Simulation summary

Crystal	System	Functional	Remark	Shift in the out-of-plane dipole per cell relative to the pre-step surface (positive toward vacuum, after reaction and loss of any volatile product) [e Å]
α-cristobalite SiO₂ (101) slab, NH₂ coverage 4.9 nm⁻²	etch step (*O)3Si(NH2) + HF(g) → (*O)3SiF + NH3(g) (HF replacing NH2, with a neighbouring group of the surface as the proton's relay), 1.63 nm² surface cell	r2SCAN+rVV10	the surface is metastable, as it has a lower form	-0.31
hydrogen-terminated germanium (111) with one Ge-H bond per top-layer atom	etch step (*Ge)GeH3 + HF(g) + H2O(g) → *GeH + GeH3F(g) + H2O(g) (HF breaking the last Ge-Ge back bond, with H2O as the proton's relay), 1.25 nm² surface cell	r2SCAN+rVV10	-	-0.01